Within GAM, CSe₂ (carbon diselenide) (P4₂/mnm) (input structure in space group P42/mnm) (remark: doubtful: it includes the strain energy of another functional's geometry) is found to have a relative energy vs. the Pbcn polymorph of 3.01 meV/atom.